Simulation summary

zinc-blende ZnSe (F-43m), Ga_Zn, net charge +1 e by HSE06 hybrid DFT -> diagonal element of the isotropic on-site force-constant matrix of Ga 9.5 eV/Å²
4H-silicon carbide, Si_C–Cl_C, 4H polytype, charge +3, on the C site with 4 Si at 1.89 Å, atom: Cl with 4 Si at 2.24 to 2.38 Å, part of the defect by PBEsol ΔSCF on r2SCAN geometries (remark: such values missed their lab check, which had only other elements) -> ΔEB(Cl 2p) relative to Cl_C (q = +3) -0.13 eV
clean (110) surface of AlSb, reaction In(CH3)3(g) → In(CH3)2* + CH3* (dissociative adsorption; In(CH3)2 goes to the Sb atom and CH3 to the Al atom) at two bonded surface atoms (bare Al and bare Sb), 1.61 nm² surface cell by r2SCAN+rVV10 -> zero-point vibrational energy (ZPVE) correction to the reaction energy of the product relative to the separated reactants 0.05 eV
SiF2CH3(ads) → CH3(ads) + SiF2(ads) on mixed-terminated (Si/Ti) Ti5Si3(0001) by RPBE//rev-vdW-DF2 (remark: the program warned about an electronic state) -> barrier height from the adsorbed reactant to the transition state 1.61 eV